Q: What does r2SCAN ΔSCF on r2SCAN+rVV10 geometries give for a surface Al atom (bonded to 5 O, and to S of the adsorbate; 0.2 Å below the adsorbate-free surface's top heavy atom) beside intact adsorbed EtSH on bare α-Al2O3(1-102) (coverage 0.82 per nm²) (remark: its lab check passed, but had no case like this; at best metastable, as a reacted form is lower)?
A: The ΔEB(Al 2p3/2) relative to the substrate line is -0.03 eV, the Al 2p3/2 XPS shift due to initial-state effects, measured from the substrate's own peak is -0.02 eV and the final-state relaxation term in BE(Al 2p3/2) − BE(substrate Al 2p3/2) is -0.01 eV.

Q: What does HSE06 ΔSCF on r2SCAN+rVV10 geometries give for a surface Al atom (bonded to 3 N, and to N of the adsorbate; 0.1 Å above the adsorbate-free surface's top heavy atom) beside reacted HfCp(NMe2)3 (split into C9H17HfN2 (on Al and N) and C2H6N (on Al)) on bare AlN(10-10) surface (adsorbed at an areal density of 0.59/nm²) (remark: its lab check passed, but had no case like this; other products may be lower)?
A: The ΔEB(Al 2p3/2) relative to the substrate line is -0.27 eV.

Q: What does RPBE ΔSCF on r2SCAN+rVV10 geometries give for an Al atom (bonded to H and 2 C, and to 2 Ru of the surface) of intact adsorbed AlHMe2 on Ru(0001) with 1 ML of H in fcc sites (adsorbed at an areal density of 0.99/nm²) (remark: not checked against measurements; a bond of the surface opens)?
A: The core-level Al 2p3/2 binding-energy shift (relative to Al bonded to H and 2 C in gaseous AlHMe2, after adding the adsorbate-free surface's work function) is -2.40 eV.